r2SCAN + spin-orbit coupling run on Cu2HgSiTe2Se2 in C2, holes (remark: The undoped crystal's own electrons and holes change the coefficient by 10 μV/K or more up to 10¹⁹ per cm³ at 600 K and up to 10²⁰ at 900 K, and the second set's often at heavier doping and lower temperature too. Those values, of which some even have their sign reversed, hang on the gap, and on giving electrons and holes the same relaxation time. r2SCAN usually makes a gap too narrow. HSE06 gives these bands a gap of 0.76 eV) finished: S (600 K, doping 1e+18 cm⁻³) = -56 μV K⁻¹, S (600 K, doping 1e+19 cm⁻³) = 279 μV K⁻¹, S (600 K, doping 1e+20 cm⁻³) = 178 μV K⁻¹, S (600 K, doping 1e+21 cm⁻³) = 96 μV K⁻¹
r2SCAN run on orthorhombic Sr₃MgGe₂ in Ibam finished: root-mean-square displacement of Sr along one axis at 0 K = 0.049 Å, root-mean-square displacement of Mg along one axis at 0 K = 0.063 Å, root-mean-square displacement of Ge along one axis at 0 K = 0.047 Å